{"formula": "acetic acid adsorbed on chlorinated rutile TiO2(110), with 2.6 terminal Cl and 2.6 bridging Cl per nm²", "case": "undissociated, 0.87 molecules/nm²", "xc": "r2SCAN+rVV10", "shortest adsorbate–surface O–Ti distance [Å]": 2.19, "shortest O-H···Cl hydrogen bond length, from adsorbate H to acceptor Cl [Å]": 2.09, "maximum adsorption-induced O–H bond length change [Å]": 0.032, "maximum adsorption-induced C–O bond length change [Å]": 0.019, "largest adsorption-induced change in C-C bond length [Å]": -0.014}
{"formula": "α-cristobalite SiO₂(101) with 4.9 F atoms per nm²", "case": "ligand transfer F* + SiCl4 → Cl* + SiFCl3, which hands Cl to a top Si atom (originally bonded to 3 O and 1 F), cell area 1.63 nm²", "xc": "transition-state theory on rev-vdW-DF2//r2SCAN+rVV10", "remark": "r2SCAN+rVV10 missed its lab check on barriers", "log10 of the reaction rate per free site (s⁻¹) from the gas at 1 Torr and 150 °C": -20.4, "log10 of the reaction rate per free site (s⁻¹) from the gas at 1 Torr and 250 °C": -16.3, "log10 of the reaction rate per free site (s⁻¹) from the gas at 1 Torr and 350 °C": -13.5, "log10 of the surface reaction rate constant in s⁻¹ at 150 °C, from the adsorbed state": -12.4, "log10 of the surface reaction rate constant in s⁻¹ at 250 °C, from the adsorbed state": -7.8, "log10 of the surface reaction rate constant in s⁻¹ at 350 °C, from the adsorbed state": -4.7}
{"formula": "Mo(CH2CHCH2)Cp(CO) adsorbed on Mo(321)", "xc": "optB88-vdW//rev-vdW-DF2", "remark": "the same calculation in rev-vdW-DF2 missed its lab check", "formation energy referenced to solid Mo and gas-phase CH₄, H₂O and H₂ [eV]": 5.78}
{"formula": "gaseous ZrMe3⁺", "case": "singlet, cation of: trimethylzirconium", "xc": "ωB97X-D3(BJ)", "ZPVE [eV]": 2.763}
{"formula": "unsupported (211) nanosheet comprising 5 cationic layers of antipolar Pbca-ZrO₂", "case": "hkl for a 10.1 × 5.3 × 5.1 Å cell, ε_biax = +1.5%, bare", "xc": "r2SCAN+rVV10", "remark": "the same calculation in HSE06 missed its lab check; the k-mesh can miss a band edge", "E_vac − E_VBM(bulk) averaged over both surfaces [eV]": 7.27}
{"formula": "rutile stannic oxide", "sg": "P4₂/mnm, #136", "case": "iron replacing tin (Fe_Sn), charge 0, spin 2, about D2h symmetry, nucleus: Sn with 6 O at 2.05 to 2.11 Å, 3.16 Å from the atom with the most spin, mean of 2 alike", "xc": "r2SCAN on HSE06 geometries", "remark": "the isotropic part lacks core polarization", "isotropic component of the tin-119 hyperfine tensor [MHz]": -58.9, "anisotropic part (A∥ − a)/2 of the ¹¹⁹Sn hyperfine interaction [MHz]": -2.65}
{"formula": "bond-breaking attack of HF with HOAc on the Si–Si bond of the Si model cluster Si(SiH₃)F₂-SiH₃ in water", "case": "with 3 extra water molecules treated explicitly, 1 mol L⁻¹ preassembled etchant, via an associative pathway", "xc": "ωB97M-V/SMD//B3LYP-D4", "remark": "this method missed its lab check", "free energy of the pre-reaction complex with respect to the isolated reactants at 25 °C [kJ/mol]": 15.8, "relative Gibbs free energy of TS1 (Si-F bond forming and 2 H transfers, 25 °C, separated reactants set to zero) [kJ/mol]": 21.1, "Gibbs free energy of the first intermediate (adduct) relative to the separated reactants at 25 °C [kJ/mol]": 7.5, "ΔG of the second intermediate vs. separated reactants (bond broken, new group bound to the center, 25 °C) [kJ/mol]": 68.4, "product-complex free energy at 25 °C, referenced to the free reactants [kJ/mol]": -110.2}
{"formula": "Cl⁺ fragment ion production via e⁻ + SiFClI → SiFI + Cl⁺ + 2e⁻ in the gas phase", "xc": "PBE0-D3(BJ)//ωB97X-D3(BJ)", "remark": "not checked against measurements", "thermochemical threshold Eth(0 K) [eV]": 15.97}
{"formula": "polar orthorhombic ZrO₂ (space group 29) with cation-site Zn at 6.25% and compensating O vacancies on 3.12% of the O sublattice", "case": "stress-free, Zr₃₀Zn₂O₆₂ SQS supercell, one configuration", "xc": "r2SCAN+rVV10", "εr^S (static, mean)": 26.6, "static dielectric constant along the long a axis at fixed strain": 21.0, "static dielectric constant along b at fixed strain": 26.4, "polar-axis (c) static dielectric constant, strain-clamped": 32.6}
{"formula": "Zn-doped tetragonal (P42/nmc) ZrO₂ with Zn on 3.12% of cation sites and compensating vacancies on 1.56% of O sites", "case": "epitaxial constraint: polar phase (111), biaxial strain -2%, orientation of lowest energy for this phase, 1 SQS, Zr₃₁ZnO₆₃", "xc": "DFT (r2SCAN)", "remark": "not checked against measurements", "mean optical dielectric constant": 4.99}
{"formula": "the intermediate in the aqueous cleavage of the Ti-N bond of Ti(OH)3-NHTi(OH)3 (a cluster model of the oxidised surface of a nitride of Ti) by HF with H3O⁺", "case": "3 further explicit waters, etchant at 1 mol/L, its parts already together, a path on which the metal first binds the new group; at this point: with the bond whole and a new group other than water on the metal", "xc": "B3LYP-D4/C-PCM", "distance between the central Ti and the leaving N [Å]": 2.049, "new Ti–F bond length [Å]": 1.839, "entering group–reaction centre–leaving group bond angle [°]": 89}
{"formula": "amorphous In-Ga-Zn oxide (In:Ga:Zn = 2:2:1)", "case": "O atom (of a hydroxyl; neighbours Zn at 2.08 Å (which has 4 O), Zn at 2.08 Å (5 O), In at 2.18 Å (5 O); H at 0.988 Å; 0.99 Å from the defect) at interstitial H (charge +1; as a hydroxyl; nearest metals Zn at 2.5 Å, Zn at 2.6 Å, Ga at 2.7 Å, In at 2.7 Å and In at 2.9 Å)", "xc": "LAK on r2SCAN geometries", "remark": "such values missed their lab check; a learned potential made the glass", "¹⁷O C_Q [MHz]": -5.31, "electric field gradient asymmetry parameter": 0.69}
{"formula": "cleavage of the Ti–O bond by aqueous HF₂⁻ in the Ti(OH)₃-OTi(OH)₃ cluster model of TiO₂", "case": "3 additional explicit water molecules, 1 M etchant, pathway in which the metal first binds the incoming group", "xc": "LC-ωPBE-D3(BJ)/SMD//B3LYP-D4", "remark": "this method missed its lab check; includes the metal's uptake of water; the metal may hold too few waters; forms with a further bridge, which can be much lower, were left out", "Gibbs energy ΔG at 25 °C of the third intermediate referenced to the separated reactants (uncleaved bond, new ligand other than water at the metal centre) [kJ/mol]": -26.3, "ΔG_TS4 relative to the sum of the isolated reactants (Ti-O scission, T = 25 °C) [kJ/mol]": -5.0, "product-complex free energy at 25 °C, referenced to the free reactants [kJ/mol]": -25.0}
{"formula": "ferroelectric lithium tantalate", "case": "tungsten replacing tantalum (W_Ta), Δμi = 0 for all elements, relative to the elemental phases", "xc": "hybrid DFT (HSE06)", "remark": "a hybrid suits this metal reservoir poorly; not checked against measurements", "formation energy with the Fermi level at midgap [eV]": 2.37, "lowest-formation-energy charge state at midgap [e]": 1, "ΔEf(q = +1) with the Fermi energy at the VBM [eV]": -0.37, "ΔEf(q = 0) with the Fermi energy at the VBM [eV]": 3.85, "ΔEf(q = -1) with the Fermi energy at the VBM [eV]": 8.36, "ΔEf(q = -2) with the Fermi energy at the VBM [eV]": 13.16}
{"formula": "interstitial O near the interface of amorphous HfO2 on amorphous SiO2", "case": "1.8 Å into the amorphous HfO2 from interface 2, bonded to 4 Hf at charge +2, bonded to 2 Hf + 1 Si at charge -2", "xc": "HISS", "remark": "one site in one model; includes a wider rearrangement of the stack; the defect moves or rebonds away from this site; not converged with the cell's size; its depth differs with its charge; the same calculation in HSE06 missed its lab check", "thermodynamic transition level ε(0/-2) relative to the valence band maximum of amorphous HfO₂ [eV]": 2.10}
{"formula": "amorphous In-Ga-Zn-O (In:Ga:Zn = 1:3:2)", "case": "O atom (bonded to 2 Ga and 1 Zn; 2.51 Å from the defect) at an O vacancy holding two H (charge 0; as two H on metals; the missing O was bonded to 1 In, 1 Ga and 2 Zn; nearest metals Zn at 1.7 Å, Ga at 1.9 Å, Zn at 2.3 Å, In at 2.4 Å and Zn at 3.5 Å)", "xc": "HSE06 on r2SCAN geometries", "remark": "such values missed their lab check; a learned potential made the glass", "¹⁷O C_Q [MHz]": 4.28}
{"formula": "InGaZnO₄ (amorphous, low density, 5.53 g/cm³)", "case": "O atom (bonded to 1 In and 2 Zn; to 2 In and 2 Zn without the defect; 2.94 Å from the defect) at an O vacancy holding one H (charge -1; as H on metal; the missing O was bonded to 1 In, 1 Ga and 2 Zn; nearest metals Zn at 1.9 Å, Ga at 1.9 Å, In at 2.3 Å, Zn at 2.4 Å and Ga at 3.5 Å)", "xc": "DFT (r2SCAN)", "remark": "such values missed their lab check; a learned potential made the glass; it may ionize in a larger cell; metals trap two of the electrons, and in HSE06 such forms are almost never as stable as charge +1", "¹⁷O C_Q [MHz]": 5.13, "electric field gradient asymmetry parameter": 0.17}
{"formula": "amorphous In-Ga-Zn oxide (In:Ga:Zn = 2:1:2)", "case": "In atom (bonded to 6 O; to 4 O without the defect; 3.13 Å from the defect) at an O vacancy (charge +2; the missing O was bonded to 1 In, 1 Ga and 1 Zn; nearest metals Zn at 2.3 Å, Ga at 2.7 Å, In at 3.0 Å, In at 3.1 Å and Ga at 3.4 Å)", "xc": "DFT (r2SCAN)", "remark": "such values missed their lab check, which had only other elements; a learned potential made the glass", "quadrupole coupling constant C_Q of ¹¹⁵In [MHz]": -197, "electric field gradient asymmetry parameter": 0.47}
{"formula": "beta-gallia", "sg": "C2/m, #12", "case": "nitrogen interstitial (Nᵢ), net magnetization 1 μB (q = +4), 0 μB (q = +3)", "xc": "hybrid DFT (HSE06)", "remark": "the same atoms are lower as another defect", "mass-weighted displacement ΔQ between charge states +4 and +3 [amu^½ Å]": 2.83, "ΔR_max between charge states +4 and +3 [Å]": 0.21}
{"formula": "F-for-O substitution in amorphous Ga-Zn oxide with 1 Ga to every 1 Zn", "case": "O site with bonds to Ga (1.84, 1.89 Å) and Zn (1.91 Å) before defect formation, εF at the CBM, μ = ½E(F₂) and ½E(O₂)", "xc": "HISS", "remark": "a learned potential made the glass; not checked against measurements; one site in one model; includes a lasting rearrangement of the glass", "formation energy in charge state +1 [eV]": 0.31, "formation energy in charge state -1 [eV]": -0.18}
{"formula": "CoSi2", "sg": "Fm-3m", "case": "Ir on Si's site", "xc": "DFT (r2SCAN)", "defect relaxation volume (192-site supercell) [Å³]": 4.2, "minimum interatomic distance between the defect atom and Co [Å]": 2.33, "QTAIM charge of the Ir defect atom [e]": -0.59}
{"formula": "amorphous InGaO_x (In/Ga = 1/1)", "case": "O atom (neighbours In at 2.17 Å (which has 6 O), In at 2.18 Å (6 O), In at 2.20 Å (5 O), In at 2.24 Å (4 O); 3.14 Å from the defect) at an O vacancy holding one H (charge -1; as H on metal; the missing O was bonded to 4 In; nearest metals In at 2.1 Å, In at 2.3 Å, In at 2.3 Å, In at 2.6 Å and Ga at 3.1 Å)", "xc": "LAK on r2SCAN geometries", "remark": "such values missed their lab check; a learned potential made the glass; it may ionize in a larger cell; metals trap two of the electrons, and in HSE06 such forms are almost never as stable as charge +1", "¹⁷O C_Q [MHz]": -1.40, "electric field gradient asymmetry parameter": 0.75}
{"formula": "Si(100)-(2×1), with one Cl on each dimer atom versus amorphous SiO2 with 4.1 OH per nm²", "case": "initial uptake of B2H6 with no inhibitor, precursor at 10 Pa", "xc": "transition-state theory on HSE06-D3(BJ)//r2SCAN+rVV10 (no better than guessing on published processes)", "remark": "r2SCAN+rVV10 missed its lab check on sticking probabilities; first steps on ideal surfaces, not a film's selectivity; one patch of a glass that a learned potential made; the limits are for a further step that takes 1 s or no time; the slab has a lower form; this approach missed its lab check on selectivity", "lower bound on log10 of the uptake rate on chlorine-terminated silicon relative to SiO₂ at 400 °C": -14.9, "lower bound on log10 of the uptake rate on chlorine-terminated silicon relative to SiO₂ at 500 °C": -14.7, "lower bound on log10 of the uptake rate on chlorine-terminated silicon relative to SiO₂ at 600 °C": -14.5, "upper bound of log₁₀ of the uptake rate on chlorine-terminated silicon relative to SiO₂ at 400 °C": -7.9, "upper bound of log₁₀ of the uptake rate on chlorine-terminated silicon relative to SiO₂ at 500 °C": -6.8, "upper bound of log₁₀ of the uptake rate on chlorine-terminated silicon relative to SiO₂ at 600 °C": -5.9}
{"formula": "ZrO₂:Ce (12.5 cat%) in the monoclinic P21/c phase", "case": "epitaxial constraint: polar phase (111), biaxial strain +2%, orientation of lowest energy for this phase, 1 SQS, Zr₂₈Ce₄O₆₄", "xc": "r2SCAN+rVV10", "remark": "not checked against measurements", "smallest of the three pseudocubic lattice parameters [Å]": 5.038, "pseudocubic lattice parameter bpc, with apc ≤ bpc ≤ cpc [Å]": 5.173, "maximum pseudocubic lattice parameter [Å]": 5.382}